Calculated properties

B3LYP-D4/C-PCM predicts that the fourth intermediate in the aqueous cleavage of the Si-O bond of SiF3-OAl(OH)3⁻ (a cluster model of a silicate of Al) by water (3 further explicit waters, in pure water, associative path; at this point: adduct) has a Si(central)–O(leaving) bond length of 1.850 Å.
binary-encounter-Bethe (BEB) theory on G0W0 levels//ωB97X-D3(BJ) predicts that gaseous ZnEt2 (name: diethylzinc (DEZ)) (remark: not checked against measurements) has a total electron-impact ionization cross section at 70 eV of 15.6 Å², a total electron-impact ionization cross section at 100 eV of 15.2 Å², a total electron-impact ionization cross section at 200 eV of 12.4 Å², a total electron-impact ionization cross section at 500 eV of 7.65 Å² and a total electron-impact ionization cross section at 1000 eV of 4.78 Å².
HSE06 on r²SCAN geometries predicts that interstitial Ni in OH-containing a-SiO$_{2}$ at one OH group per six Si (total charge +2, E$_{F}$ halfway between the band edges, sample mean over cells with the metal at each cell's lowest-energy site) (remark: not checked against measurements; the glass is a bond-switching model) has an insertion energy relative to an isolated Ni atom of -1.50 eV.
r2SCAN meta-GGA predicts that substitutional nitrogen (N_O) near the interface in an amorphous Al$_{2}$O$_{3}$-on-InGaZnO$_{4}$ stack, both layers amorphous (interface 2, depth 1.4 Å into a-Al$_{2}$O$_{3}$, 3 aluminum neighbors) (remark: one site in one model; one charge is only metastable; the glass itself may hold the carrier; the same calculation in HSE06 missed its lab check) has a (+1/0) charge transition level above the VBM of amorphous InGaZnO$_{4}$ of -0.21 eV.
r²SCAN+rVV10 gives a shorted capacitor of polar (Pca21) ZrO2 (111) between Ru(0001) electrodes (6 cation planes thick, hcp Ru strained to fit the film, abrupt single-domain model, polarization counted from cubic fluorite, with 1/2 F added for each outermost cation at its top interface, at the bottom electrode) (remark: this method missed its lab check; rough, as the potential in the film isn't linear; includes any change in the interface's bonding) a ferroelectric modulation of the electron barrier height (polarisation away from minus towards the electrode) of -0.16 eV and an effective electrode screening length (λ$_{eff}$) of -0.019 Å.
r2SCAN meta-GGA predicts that an additional H atom in a-W$_{36}$Si$_{14}$N$_{50}$ (averaged over cells) (remark: not checked against measurements; a site's energy may be too low, if the glass itself settled; a learned potential made the glass) has a zero-point correction to the solution energy at the most stable site from H$_{2}$ gas of 0.14 eV and a zero-point vibrational correction to E$_{a}$ for diffusion of -0.09 eV.
HSE06 + a hydrogenic model with r²SCAN's band mass predicts that Ga$_{Mg}$ in ordered Mg$_{0.5}$Zn$_{0.5}$O in No. 26 (ordered alloy) (remark: the host's gap may be too narrow; this method missed its lab check) has a (+/0) CTL above the VBM of 3.78 eV and a (+/0) CTL below the CBM of 0.08 eV.
r²SCAN+rVV10 gives a loss peak (mostly the symmetric C-H stretch of CH3 bonded to Si) in the infrared difference spectrum (after less before, reacting groups only, field normal to the surface, 20 cm-1 line width) of the step O-SiMe3* + MgCp2 → O-Mg(C5H5)* + Si(C5H5)Me3 (earlier: SiMe3(NMe2) binds at O-H and loses NMe2 as HNMe2) on hydroxylated α-cristobalite SiO$_{2}$(101) (single silanols, 4.9 OH/nm²) (cell area 1.6 nm²) (remark: not checked against measurements; the product may have lower forms) an I$_{IR}$ lost per cell (one line of equal height) of 2.1 km/mol.
rev-vdW-DF2 predicts that Rh substituted for one Si atom 5.1 Å below the Si-terminated C49-TiSi$_{2}$(021) surface (a < c < b setting) (remark: this method missed its lab check on pure metals; the real surface would probably be partly covered by its own adatoms) has an E$_{f}$(Rh_Si) with respect to solid Rh and Si of 0.06 eV.
r²SCAN+rVV10 gives the band of the skeletal bend at CH bonded to two C and Rh (the 2nd highest in wavenumber of 3 such; 2 modes per cell) at the reacting site after the step RuCp2 → Ru(C5H5)* + C5H5* on adsorbate-free Rh(111) (cell area 1.0 nm²) (remark: the product may have lower forms) a band composition (share of the assigned motion) of 73 %.
dielectric-dependent r²SCAN hybrid on r²SCAN geometries predicts that interstitial Ti at the 90° Shockley partial in Si in Fd-3m (Burgers vector 1/6⟨112⟩, line along ⟨110⟩, glide plane (111), core structure: glide set, with the single-period reconstruction, one defect per 15.4 Å of line) (remark: the same calculation in r2SCAN missed its lab check; the clean core has a lower form, which was corrected for) has a binding energy to the dislocation in charge state +1 (positive = attractive) of 0.36 eV.
optB88-vdW//rev-vdW-DF2 gives CH$_{3}$C(CH$_{3}$)N adsorbed on θ-CuAl$_{2}$(101) (Al/Cu-terminated) (remark: the same calculation in rev-vdW-DF2 missed its lab check) a formation energy referenced to gas-phase CH$_{4}$, NH$_{3}$ and H$_{2}$ of 1.74 eV.
r²SCAN+rVV10 predicts that layered hexagonal (held flat) AlN with Mg on 25% of the cation sites and Zr on 25% of the cation sites, with the dopants filling adjacent basal planes in turn (stress-free, Al24Mg12Zr12N48 cell) (remark: not checked against measurements) has a cell parameter a of 3.547 Å and a c of 4.267 Å.
DD-RSH-CAM gives Fe$_{Mg}$ in ordered Mg$_{0.5}$Zn$_{0.5}$Se in No. 115 (ordered alloy) (remark: this method missed its lab check on levels) a FWHM at room temperature of the luminescence from electron capture by a centre of charge +1 of 0.33 eV.
r²SCAN with half a core hole gives an O atom (neighbours Zn at 1.94 Å (which has 4 O), Zn at 1.97 Å (4 O), Zn at 2.00 Å (4 O), In at 2.19 Å (4 O); 3.15 Å from the defect) at an O vacancy (charge 0; the missing O was bonded to 1 In and 3 Zn; nearest metals Zn at 1.6 Å, In at 1.6 Å, Zn at 2.2 Å, Zn at 2.8 Å and In at 3.3 Å) in amorphous In-Zn-O with In:Zn = 1:2 (broadening width 1 eV, energies corrected to reproduce the experimental peak in ZnO) (remark: such values missed their lab check; a learned potential made the glass; it may ionize in a larger cell) an O K-edge XANES onset energy at σ = 0.25 Mb of 531.61 eV, an O K-edge XAS centroid (528–548 eV) of 538.67 eV, an O K-edge XANES peak energy (peak 1 of 3) of 534.4 eV, an O K-edge absorption peak energy (2nd of 3 peaks) of 536.9 eV and an energy position of peak 3 of 3 in the O K-edge absorption spectrum of 538.4 eV.
HSE06 hybrid DFT gives an N vacancy near the interface of pseudomorphic Al$_{0.5}$Ga$_{0.5}$N on GaN(0001) (interface 1: Ga-polar GaN(0001) against Al$_{0.5}$Ga$_{0.5}$N, site 1.6 Å into GaN with 4 Ga neighbours) (remark: one site in one model; this method missed its lab check) an isotropic Ga-69 hyperfine coupling constant of the atom with the largest spin density, charge state 0 of 851.5 MHz.